With RPBE//r2SCAN+rVV10, we obtain for the removal of one surface atom as CCl2(g) on diamond(111), with one H on each top C atom, after replacing 4.6 H per nm² by Cl (0.88 nm² supercell) (remark: not checked against measurements; an upper bound) a ΔE_removal at the most favorable site found, with any ligands drawn from the surface of 8.21 eV. Calculations on the removal of one surface atom as SiH(g) on initially unpassivated 4H-SiC(11-20) with 14.9 nm⁻² adsorbed H (1.07 nm² supercell) with rev-vdW-DF2//r2SCAN+rVV10 (remark: not checked against measurements; an upper bound) yield a ΔE_removal at the most favorable site found, with any ligands drawn from the surface of 9.00 eV.